Computed values

DFT (r2SCAN) predicts that K2BeGeTe4 (space group I-4) (+3% biaxial strain in the (001) plane, other dimensions held) (remark: without LO-TO splitting) has a maximum zone-center phonon frequency (no LO-TO splitting) of 399 cm^-1.
DFT (LDA) predicts that Al3 Nb1 Ni1 Rh1 (space group I4/mmm, no. 139) has a volume of 13.6 Å^3/atom.
DFT (r2SCAN) predicts that hexagonal Ga2S3 (space group P61) (+1% biaxial strain in the (0001) plane) has a strain energy per atom of 0.975 meV per atom and an average in-plane normal stress (+ tensile, − compressive) of 0.687 GPa.
r2SCAN+rVV10 predicts that boron nitride (space group P-6m2, no. 187) (at 1.5 gigapascals) has a unit-cell edge length a of 2.499 Å, a length of lattice vector c of 6.258 Å, a crystal density of 2.436 g/cc, a mean nearest-neighbour distance of 1.443 Å, a shortest N–neighbor distance in the first coordination shell of 1.443 Å and a longest N–neighbour distance in the first coordination sphere of 1.443 Å. When BN (cubic, F-43m) at ambient pressure is measured, the density is 3.48 g/cm³ (theoretical full density). When BN (α-BN, graphite type, P-6m2) at ambient pressure is measured, a = 2.504, c = 6.674 Å.
DFT (PBEsol) predicts that NiZnGe (space group Imma) has a Debye temperature (elastic) of 343.9 K.
sX-LDA predicts that C1 Ga1 O1 Sc1 (space group R-3m, no. 166) (cell parameters taken from ScAlCO) has a calculated lowest direct bandgap of 2.050 eV.
evGW0@r2SCAN gives Al1 As2 Ga2 Sb1 (space group Cm, no. 8) a calculated VBM–CBM gap of 1.67 eV.
PET-OMat-S (machine-learned potential) predicts that Ga1 Mo1 O4 (space group Cmmm, no. 65) (remark: doubtful: it relaxed to a cell whose proportions differ from the given one's by over 8%) has a volume of 11.0 Å^3/atom.
DFT (r2SCAN) gives BaPbCu4O6 (space group C2/m) a maximum phonon frequency at Γ (simulation cell) of 591.4 cm^-1.
DFT (r2SCAN) gives AgPtCu (space group P4/nmm) a formation energy per atom of -0.08 eV per atom.
hybrid DFT (HSE06) predicts that Rb1 Se1 Tl1 (space group R3m, no. 160) has a formation energy per atom of -0.79 eV per atom.
DFT (r2SCAN) gives Rh2 Sr1 Zn1 (space group R-3m, no. 166) a bulk resistivity at room temperature of 41.7 micro-ohm cm.
DFT (PBEsol) predicts that Ca1 Cl2 I2 Rb2 (space group I4/mmm, no. 139) (at 3 gigapascals) has a min. optical phonon freq. at Γ (imag. as negative) of 34.97 cm^-1, an average high-frequency dielectric constant of 3.316, a direction-averaged n(0) of 1.821 and a birefringence (n_e − n_o) of 0.054.
hybrid DFT (HSE06) gives B1 Ba1 Ge2 Ru2 (space group P4/mmm, no. 123) a density of electronic states g(E) within roughly 0.2 eV on either side of the Fermi level of 0.242 states/eV per atom.
LDA (VWN) predicts that Ga2 N1 P1 (space group P3m1, no. 156) (cell parameters taken from Ga2NAs) has a calculated VBM–CBM gap of 0.00 eV.
hybrid DFT (HSE06) predicts that Pd3Au (space group I4/mmm) (remark: doubtful: it includes the strain energy of another functional's geometry) has a formation energy per atom of -0.08 eV per atom.